Calculated properties

rhombohedral TiPdPtTe$_{3}$Se$_{3}$ (space group R3); r2SCAN (remark: doubtful: it includes the strain energy of another functional's geometry); alloy formation enthalpy from the R3 parent compounds Ti$_{2}$PdTe$_{3}$Se$_{3}$ and PdPt$_{2}$Te$_{3}$Se$_{3}$ 39.23 meV per atom